Computed values

HSE predicts that $\mathrm{C_{O}}$-$\mathrm{V_{O}}$ in sapphire (Al$_2$O$_3$) (charge +1, spin 1/2, about C1 symmetry, nucleus: Al with 5 O at 1.88 to 2.02 Å and 1 C at 1.99 Å, 1.99 Å from the atom with the most spin) (remark: the isotropic part lacks core polarization) has a smallest-magnitude principal value of the ²⁷Al hyperfine tensor of 30.0 MHz, a principal ²⁷Al hyperfine coupling of second-largest magnitude of 30.3 MHz and an aluminum-27 A-tensor principal value with the largest magnitude of 47.5 MHz.